First-principles data

crystal	symmetry	theory	remark	heat of formation [eV per atom]	measured
Zr5Sc3Fe2Co6	C2	r²SCAN	-	-0.28	-
triclinic CuAg3Hg2Sn2S4Se4	P1	LDA	doubtful: it includes the strain energy of another functional's geometry	-0.24	-
orthorhombic BaY2NiO5 (barium yttrium nickel oxide)	Immm	r²SCAN	not the ground state	-3.05	-
monoclinic HfS3 (hafnium sulfide)	P21/m	HSE06	doubtful: it includes the strain energy of another functional's geometry	-1.34	-
BaPtZn3	Cmc21	PBEsol	-	-0.38	-
VTa3NbC5	R3m	LDA	doubtful: it includes the strain energy of another functional's geometry	-0.58	-
tetragonal HgTe (mercury telluride)	P42/mnm	MS-PBEl	-	-0.19	HgTe (F-43m): formation enthalpy -33.9 kJ/mol, or -0.176 eV/atom (298 K)
rhombohedral KRbSn2O3 (potassium rubidium tin oxide)	R-3m	r²SCAN	-	-1.60	-
orthorhombic Cu2GaBSe4	Ama2	r²SCAN	-	-0.33	-
orthorhombic Fr9Bi2Sb (francium bismuth antimonide)	Immm	LAK	doubtful: it includes the strain energy of another functional's geometry	-0.35	-
orthorhombic Y2SSe2	Immm	WC	doubtful: it includes the strain energy of another functional's geometry	-1.97	-
monoclinic intermetallic Y3Cu2Zn4	C2/m	MACE-MPA-0 (machine-learned potential)	-	-0.34	-